Computed values

compound & theory & log10 of the specific contact resistance in Ω cm² \\
\hline
a-Ti0.50(Si,Ge)0.50/Si0.5Ge0.5 junction with Si replaced by Ga at site 8 of the amorphous layer (neighbors: 6 Ti + 2 Si, sample 4) & a tunnelling model on r²SCAN (VASP, relaxed) & -9.02 \\
P for Si in plane 3 (site 1, with 4 Si as neighbours) at a contact of amorphous Ti0.50Si0.50 on Si, wide sample 1 & a tunnelling model on HSE06 (our DFT code, unrelaxed) & -9.42 \\
indium dopant replacing silicon at site 1 of atomic plane 3 (coordinated by 4 Si) at the interface between silicon and amorphous Ti0.33Si0.67, sample 3 & a tunnelling model on r²SCAN (VASP, relaxed) & -9.34 \\
As for Si in plane 4 (site 2, with 4 Si as neighbours) at a contact of amorphous Ti0.50Si0.50 on Si, sample 11 & a tunnelling model on HSE06 + SOC & -9.41 \\
a-Ti0.33(Si,Ge)0.67/Si0.5Ge0.5 contact sample 4 with Al incorporated on Ge site 4 (layer 2, neighbouring atoms: 1 Ti, 3 Ge, 1 Si) & a tunnelling model on HSE06 (VASP, unrelaxed) & -9.00 \\
S replacing Si in atomic layer 5 of the interface between amorphous Ti0.50(Si,Ge)0.50 and Si0.5Ge0.5 (site 4, coordinated to 4 Si, wide sample 5) & a tunnelling model on r²SCAN (our DFT code, on VASP's structure) & -9.29 \\
boron dopant replacing silicon at site 1 of atomic plane 3 (coordinated by 4 Si) at the interface between silicon and amorphous Ti0.33Si0.67, sample 2 & a tunnelling model on r²SCAN (our DFT code, unrelaxed) & -9.35 \\
Ga_Si at the a-Ni0.50(Si,Ge)0.50/Si0.5Ge0.5 contact (sample 1, plane 2, site 2, neighbours: 2 Ge, 2 Si) & a tunnelling model on r²SCAN (VASP, relaxed) & -9.27 \\
C impurity occupying Si site 2 in the amorphous Ni0.50Si0.50 contact film on Si (sample 3, neighbouring atoms: 3 Ni and 2 Si) & a tunnelling model on r²SCAN (VASP, relaxed, force limit: 0.015) & -8.92 \\
B for Si in plane 2 (site 4, with 1 Ni, 2 Ge and 2 Si as neighbours) at a contact of amorphous Ni0.50(Si,Ge)0.50 on Si0.5Ge0.5, sample 4 & a tunnelling model on r²SCAN (VASP, relaxed) & -9.25 \\
sulfur dopant replacing silicon at site 4 of atomic plane 5 (coordinated by 4 Si) at the interface between silicon and amorphous Ti0.50Si0.50, sample 1 & a tunnelling model on r²SCAN (our DFT code, unrelaxed) & -9.50 \\
P_Si at the a-Ti0.50(Si,Ge)0.50/Si0.5Ge0.5 contact (sample 12, plane 3, site 2, neighbours: 2 Ge, 2 Si) & a tunnelling model on HSE06 + SOC & -9.35 \\